First-principles data

* clean Si(001)-2×1, calculated in a cell of four dimers, reaction Si2H6(g) → SiH3* + SiH3* (dissociative adsorption; the two halves go to facing atoms of two dimer rows) at whichever two nearby dimer atoms give the lowest path (bare Si and bare Si), 1.18 nm² cell: transition-state theory on rev-vdW-DF2//r2SCAN+rVV10 (remark: r2SCAN+rVV10 missed its lab check on barriers; a spin crossing wasn't calculated; a state with two lone dangling bonds may have a lower, spin-polarized form) log10 of the rate constant of crossing the barrier in s⁻¹ (from the adsorbed state, 800 °C) 10.3, log10 of the rate constant of crossing the barrier in s⁻¹ (from the adsorbed state, 1000 °C) 10.6
* unpassivated, adsorbate-free Si(001) surface, 2×1, neutral Sb atom on Si's site, 2.36 nm² cell: HSE06-D3(BJ)//r2SCAN+rVV10 (remark: r2SCAN+rVV10 missed its lab check; its electronic state is in doubt) segregation energy from the ninth atomic layer to the top atomic layer (negative if favourable) -1.58 eV, segregation energy from the ninth atomic layer to the second atomic layer (negative if favourable) -0.43 eV, segregation energy from the ninth atomic layer to the third atomic layer (between the dimer rows) (negative if favourable) -0.33 eV, segregation energy from the ninth atomic layer to the third atomic layer (under a dimer row) (negative if favourable) -0.11 eV, segregation energy from the ninth atomic layer to the fourth atomic layer (between the dimer rows) (negative if favourable) -0.31 eV, segregation energy from the ninth atomic layer to the fourth atomic layer (under a dimer row) (negative if favourable) -0.22 eV
* GaInO4Zn in No. 160, platinum substitutional on zinc (PtZn): r²SCAN (remark: the spin is unsure) local moment on the Pt atom (charge +1, in its PAW sphere) 0.55 μB
* low quartz (O2Si), nitrogen-arsenic pair (NO–AsSi), charge +1, spin 1/2, about C1 symmetry, nucleus: As with 3 O at 1.68 Å and 1 N at 1.76 Å, part of the defect, 1.76 Å from the atom with the most spin: HSE (remark: the isotropic part lacks core polarization; in a test radical the isotropic part was over 25% off the all-electron value) principal ⁷⁵As hyperfine value (smallest in size) -116 MHz, principal ⁷⁵As hyperfine value (middle in size) -122 MHz, principal ⁷⁵As hyperfine value (largest in size) -130 MHz
* Ga_ad on free-standing ML GaSe: r2SCAN+rVV10 (remark: such values missed their lab check) transition level above valence band (+1/0) 1.89 eV, transition level below conduction band (+1/0) 0.70 eV, transition level relative to the vacuum level (+1/0) -4.19 eV, transition level above valence band (0/-1) 2.05 eV, transition level below conduction band (0/-1) 0.54 eV, transition level relative to the vacuum level (0/-1) -4.03 eV
* the gas-phase reaction ZrF3Cl → ZrF3 + Cl: CCSD(T)//PBE0-D3(BJ) (remark: not checked against measurements) bond dissociation enthalpy at 298 K 489.7 kJ/mol
* rutile O2Sn, antimony-gallium pair (SbSn–GaSn), charge 0, atom: Ga with 6 O at 1.99 to 2.08 Å, part of the defect: HSE06 ΔSCF on r2SCAN geometries (remark: such values missed their lab check, which had only other elements) core-level Ga 2p binding-energy shift (relative to Ga on Sn's site at charge -1) 0.55 eV
* H2S on a Si0.5Ge0.5(100) slab with Si-bound OH and Ge-bound H on each dimer, on alternating sides of the row, coverage 0.82 per nm², intact: r2SCAN+rVV10 (remark: one random arrangement of the alloy) shortest hydrogen bond (S-H···O, from the adsorbate's H to the acceptor) 2.06 Å, largest change in S-H bond length on adsorption 0.010 Å
* adsorbed CH3OH on a ruthenium (0001) surface already covered with 1.3 ethylbenzene molecules per square nanometer, 1.59 nm² cell, PhEt: ethylbenzene: rev-vdW-DF2 (remark: this method missed its lab check on clean surfaces; the clean surface's cell may differ in width) change in adsorption energy from the clean surface (positive if weaker) 0.14 eV
* bare W(110), reaction Et2S → C4H9S* + H* (by C-H scission; Et2S = diethyl sulfide), 1.13 nm² cell, gas at 10 Pa: transition-state theory on rev-vdW-DF2//r2SCAN+rVV10 (remark: this method missed its lab check on sticking probabilities) log10 of the net rate per site in s⁻¹, ignoring competing reactions (150 °C) 4.4, log10 of the net rate per site in s⁻¹, ignoring competing reactions (250 °C) 4.4, log10 of the net rate per site in s⁻¹, ignoring competing reactions (350 °C) 4.3, log10 of the net rate per site in s⁻¹, ignoring competing reactions (450 °C) 4.3
* β-N4Si3 in No. 176, gold substitutional on silicon (AuSi), net spin 1 μB at charge -2 and 0 μB at charge -3: DD-r2SCAN (remark: such barriers missed their lab check, and real ones can be far lower) Marcus capture barrier (electron capture at charge -2) 1.03 eV, Marcus capture barrier (hole capture at charge -3) 2.42 eV
* glassy Al2SiO5, reaction Si-O + H2O → Si-OH + H-O of one molecule with one Si-O bond, at one 1.57 Å bond picked for a low transition state, with the attacked Si bonded to 4 O, and the leaving O to 1 Si and 1 Al at an angle of 147° to the bond: r2SCAN+rVV10 (remark: barely checked against measurements; a learned potential made the glass; other bonds change too; probably about 0.2 eV too low, to judge by coupled cluster on molecules; the search is unsure in glasses with a metal; the attacked bond doesn't fully break) transition-state energy (relative to the free gas and the empty glass) -0.37 eV